First-principles data

HSE06 gives P on In's site next to Si on In's site in zinc-blende InP in F-43m (charge +2, spin 1/2, about Cs symmetry, nucleus: Si with 4 P at 2.28 to 2.30 Å, part of the defect, 2.28 Å from the atom with the most spin) (remark: the isotropic part lacks core polarization) a ²⁹Si principal hyperfine coupling constant (smallest in magnitude) of -16.7 MHz, a median-magnitude eigenvalue of A(²⁹Si) of -19.2 MHz and a ²⁹Si A-tensor eigenvalue of greatest magnitude of -29.1 MHz.
HSE06 gives substitutional Se complexed with substitutional Sb in Si (charge 0, spin 1/2, about C3v symmetry, nucleus: Si with 4 Si at 2.36 Å, 3.67 Å from the atom with the most spin, mean of 6 alike) (remark: probably depends on the cell's size; the isotropic part lacks core polarization) a ²⁹Si principal hyperfine coupling constant (smallest in magnitude) of -12.8 MHz, a median-magnitude eigenvalue of A(²⁹Si) of -13.7 MHz and a ²⁹Si A-tensor eigenvalue of greatest magnitude of -15.2 MHz.